{"compound": "tetragonal NaRh2ZnAs", "space_group": "No. 139", "method": "r2SCAN+rVV10", "magnetic moment per atom [μB/atom]": 0.0}
{"compound": "cubic BaAc3(111) slab", "space_group": "No. 221", "method": "GGA-PBE", "electron work function [eV]": 2.8}